Simulation summary

At the r²SCAN+U level, EuPuF6 in R-3m shows a resistivity–mean free path product along the worst axis of 94.7 ×10⁻¹⁶ Ω m² and a current spin polarisation P of 100 %.
At the r²SCAN+rVV10 level, Cs2Sc2Sb2S in I4/mmm shows a Sb 5p orbital occupancy per atom of 4.3, a centroid of the occupied Sb 5p PDOS (E_F = 0) of -1.61 eV, a S 3p orbital occupancy per atom of 4.8 and a centroid of the occupied S 3p PDOS (E_F = 0) of -4.58 eV.
According to r²SCAN, ScCuAu4 in P4/mmm has a free-carrier plasma frequency of 5.76 eV, a root mean square (RMS) electron velocity on the Fermi surface of 8.04 ×10⁵ m/s, a figure of merit ρ_0λ of 12.2 ×10⁻¹⁶ Ω m², a plasma frequency along the direction where it is lowest of 5.64 eV, a maximum plasma frequency of 5.99 eV and a ρλ along the most favorable axis of 10.8 ×10⁻¹⁶ Ω m².
According to r²SCAN, SrZnTeO5 in C2/c (remark: elastically unstable) has a C44 of 3.9 GPa, a C55 of 68.8 GPa, a C66 of 23.3 GPa, a C15 of 60.6 GPa, a C25 of 20.1 GPa and a C35 of -4.5 GPa.
According to r²SCAN, Ca7Pd3 in P63mc has a calculated energy band gap of 0.00 eV.
According to r²SCAN, ScMn2Sn2 in I4/mmm has a reflectivity (450 nm) of 45 %, a reflectivity (550 nm) of 48 %, a reflectivity (633 nm) of 50 % and a reflectivity (650 nm) of 51 %.
At the r²SCAN level, Zr2Pd3Au2 in C2/m shows an unscreened Drude plasma energy of 3.39 eV, a smallest eigenvalue of the unscreened plasma frequency tensor of 2.67 eV, a lowest plasmon frequency of 11.44 eV, a solar absorptance α_s (opaque) of 49 %, a VLT (10 nm film) of 21 % and a width of the photon-energy range with hyperbolic dispersion of 0.00 eV.
At the r²SCAN level, La4Ga2Ge5 in P2/m shows a C11 of 130 GPa, a C12 of 51.8 GPa, a C13 of 32.3 GPa, a C22 of 131 GPa, a C23 of 45.8 GPa and a C33 of 130 GPa.
According to r²SCAN, CaYAgS3 in C2/m has a splitting of the top two valence bands of 0.62 eV.
At the r²SCAN+U level, ZnPuO4 in Pnc2 shows a shortest Pu–O bond length of 1.85 Å and a shortest Zn–O bond length of 1.95 Å.
At the r²SCAN + SOC level, CoIr5 in P-62m shows a magneto-crystalline anisotropy energy density K_MCA of 3.09 MJ/m³ and a magnetocrystalline anisotropy energy of 1.6 meV per magnetic atom.
At the r²SCAN+U level, LiSrLa3FeO8 in Amm2 shows a mean Fe spin magnetic moment including the spin polarization it induces of 4 μB.